Simulation summary

* Mg2ZnO3 (Ama2), (010) surface, 11.9 Å film: SevenNet-0 (machine-learned potential) surface energy per unit area 0.77 J m-2
* Pd5NiGeSi2 (No. 38), (010) surface plane, 22.5 Å slab: HSE06 (remark: doubtful: it includes the strain energy of another functional's geometry) surface energy per unit area 1.47 J m-2
* Cd4SnS3Te2 (No. 160), (11-20) surface plane, 4.1 Å slab: BEEF-vdW (remark: doubtful: it includes the strain energy of another functional's geometry) surface energy per unit area 0.13 J m-2
* CaMgAu2 (No. 166), (11-20) surface plane, 9.3 Å slab: PET-OMAD-S (machine-learned potential) surface energy per unit area 0.83 J m-2